Task: estimate the ωB97X-D3(BJ) result for gaseous AlH3(NMe3)⁺ (doublet, cation of: trihydrido(trimethylamine)aluminium).
Answer: maximum integrated Hirshfeld spin density on one terminal H atom directly bound to the central Al 0.32 and Hirshfeld spin population on the trimethylamine ligand 0.03

Task: estimate the ωB97X-D3(BJ) result for gaseous AlH3(NH3)⁺ (doublet, cation of: amminetrihydridoaluminium).
Answer: maximum integrated Hirshfeld spin density on one terminal H atom directly bound to the central Al 0.32 and sum of Hirshfeld atomic spin populations over the NH3 ligand 0.02

Task: estimate the ωB97X-D3(BJ) result for gaseous AlH3(OMe2)⁺ (doublet, cation of: (dimethyl ether)trihydridoaluminium).
Answer: maximum integrated Hirshfeld spin density on one terminal H atom directly bound to the central Al 0.34 and Hirshfeld spin population on the dimethyl ether ligand 0.02